DFT results

| crystal | symmetry | case | functional | remark | ΔEf [eV] |
|---|---|---|---|---|---|
| Ni2Co2Hf3Si5 | Pmm2 | neutral H at an interstitial site, relative to the pure elements, supercell of 24 atoms | AM05 | doubtful: it includes the strain energy of another functional's geometry | 0.0 |
| SnAl2Sr3O9 | P-3m1 | neutral missing Al atom, relative to the pure elements, supercell of 45 atoms | r2SCAN meta-GGA | - | 14.3 |